HSE06-D3(BJ)//r2SCAN+rVV10 run on clean InP(110), reaction H2O(g) → OH* + H* (dissociative adsorption; OH goes to the In atom and H to the P atom) at two bonded surface atoms (bare In and bare P), 1.47 nm² cell (remark: r2SCAN+rVV10 missed its lab check on barriers) finished: activation barrier (from the adsorbed state) = 1.61 eV, transition-state energy (relative to the separated reactants) = 0.68 eV, reverse barrier (from an intermediate) = 0.21 eV
DD-PBE0 on HSE06 geometries run on bixbyite In2O3 (Ia-3), Mg on In's site next to Zr on In's site, charge +1, spin 1/2, on the In site with 6 O at a mean 2.18 Å and the In site with 6 O at a mean 2.19 Å, about C1 symmetry, nucleus: Zr with 6 O at 2.05 to 2.20 Å, part of the defect, 4.98 Å from the atom with the most spin finished: quadrupole coupling eQVzz/h of ⁹¹Zr = 33.9 MHz, net spin on the atom (in its Voronoi cell) = 0.000 electrons
LAK on r2SCAN geometries run on non-crystalline In-Zn oxide of metal composition In:Zn = 1:3, Zn atom (bonded to 4 O; 3.37 Å from the defect) at an O vacancy with one H 4.1 Å away (charge -1; as H on metal; the missing O was bonded to 1 In and 3 Zn; the metals nearest to the vacant site are In at 1.4 Å, Zn at 1.8 Å, Zn at 2.1 Å, Zn at 2.7 Å and Zn at 3.3 Å) (remark: such values missed their lab check; a learned potential made the glass; it may ionize in a larger cell; metals trap two of the electrons, and in HSE06 such forms are almost never as stable as charge +1) finished: quadrupole coupling C_Q of ⁶⁷Zn = 19.4 MHz
r2SCAN+rVV10 run on SiO2(101) (α-cristobalite, 4.9 single silanols/nm²), reaction Ge-O-H* + TiCl4 → Ge-O-TiCl3* + HCl (next cycle's ligand exchange; following O-H* + GeCl4 → O-GeCl3* + HCl and then O-GeCl3* + H2O → O-GeCl2(OH)* + HCl and then O-GeCl2(OH)* + H2O → O-GeCl(OH)2* + HCl and then O-GeCl(OH)2* + H2O → O-Ge(OH)3* + HCl; the grafted Ge is bonded to one O of the surface), cell area 1.63 nm² (remark: this method missed its lab check on barriers) finished: activation barrier (from the adsorbed state) = 0.78 eV, transition-state energy (relative to the separated reactants) = -0.04 eV, reverse barrier (from the adsorbed products) = 0.73 eV, overall barrier (largest rise from any state to a later one, desorption included) = 0.78 eV